DFT results

Within r²SCAN with HSE06 band edges, a germanium antisite on the selenium site (Ge_Se) in olivine-type Mg2GeSe4 (on the 8d position, fractional coordinates 0.17, 0.52, 0.25) is found to have an emission width at 300 K (hole capture at charge +1) of 0.41 eV.
LiTlO (No. 59) was studied in r²SCAN+rVV10, where its formation energy equals -1.32 eV/atom.